Q: What does HSE06+D3(BJ) give for a freestanding sheet of trigonal C1 Se1 Ta2 Te1 [P3m1, trigonal] (1 layer) (remark: doubtful: it includes the strain energy of another functional's geometry)?
A: The ΔH_f is -0.65 eV/atom.

Q: What does r²SCAN+SOC give for hexagonal N3 Ta2 W1 [P6̄m2, hexagonal] (remark: doubtful: it includes the strain energy of another functional's geometry)?
A: The ΔH_f is -0.91 eV/atom.

Task: estimate the PET-OMAD-S+D3(BJ) (machine-learned potential) result for triclinic ordered Sr₃Al₁.₅Ga₀.₅As₄ [P1, triclinic].
Answer: ΔH_f -0.95 eV/atom

Task: estimate the r2SCAN meta-GGA result for rhombohedral Cd6 Mg1 Se1 Te6 [R3m, rhombohedral].
Answer: ΔH_f -0.67 eV/atom

Q: What does PET-OMat-S (machine-learned potential) give for monoclinic Mn1 Se4 Sn1 [P2/m, monoclinic] (remark: doubtful: it includes the strain energy of another functional's geometry)?
A: The ΔH_f is -0.39 eV/atom.

Q: What does DFT-LDA give for a freestanding sheet of monoclinic ordered In₀.₈₇₅Ga₀.₁₂₅Se [Cm, monoclinic] (1 layer) (remark: doubtful: it includes the strain energy of another functional's geometry)?
A: The ΔH_f is -0.46 eV/atom.

Q: What does r2SCAN meta-GGA give for orthorhombic B3 C5 Ce1 U3 [Pmm2, orthorhombic]?
A: The ΔH_f is -0.44 eV/atom.

Q: What does PET-OMat-S (machine-learned potential) give for rhombohedral C4 Nb2 Ta1 W1 [R3m, rhombohedral]?
A: The ΔH_f is -0.36 eV/atom.

Task: estimate the PET-MAD-S 1.6+D3(BJ) (machine-learned potential) result for Li2BaSrSb2 [P-3m1].
Answer: ΔH_f -1.17 eV/atom

Q: What does DFT (PBEsol) give for monoclinic Ba2 Sb4 Sn2 Sr1 [C2/m, monoclinic]?
A: The ΔH_f is -0.70 eV/atom.

Task: estimate the SevenNet-l3i5 (machine-learned potential) result for monoclinic Ag1 Ba2 Cu1 F12 [C2/m, monoclinic] (remark: doubtful).
Answer: ΔH_f -2.17 eV/atom

Q: What does PET-OMAD-S (machine-learned potential) give for Rh4Ag5 [I4/mmm]?
A: The ΔH_f is 0.30 eV/atom.

Task: estimate the r2SCAN meta-GGA result for tetragonal Ca7 O4 Pb1 Po4 [I4̄2m, tetragonal].
Answer: ΔH_f -2.17 eV/atom

Task: estimate the LAK result for orthorhombic ordered CuSi₀.₅Ge₀.₅O₃ [Pmm2, orthorhombic] (remark: doubtful: it includes the strain energy of another functional's geometry).
Answer: ΔH_f -1.77 eV/atom

Q: What does vdW-DF3-opt1 give for trigonal ordered AlAs₀.₅Sb₀.₅ [P3m1, trigonal] (remark: doubtful: it includes the strain energy of another functional's geometry)?
A: The ΔH_f is -0.30 eV/atom.

Task: estimate the DFT-LDA result for Pt3SnSeS7 [Cm] (remark: doubtful: it includes the strain energy of another functional's geometry).
Answer: ΔH_f -0.50 eV/atom